Computed values

crystal  system  theory  remark  adsorbate binding energy E_b (more negative = stronger binding) [eV]
SiMe3(OEt) adsorbed on Si(100)-(2×1), with one OH and one H on each dimer, and every OH on the same side of the row  coverage 0.85 per nm², intact  HSE06-D3//r2SCAN+rVV10  not checked against measurements  -0.77
octafluorocyclobutane adsorbed on bare α-quartz SiO2(0001), closed by siloxane bridges  coverage 0.70 per nm², intact  ωB97M-V//r2SCAN+rVV10  not checked against measurements  -0.34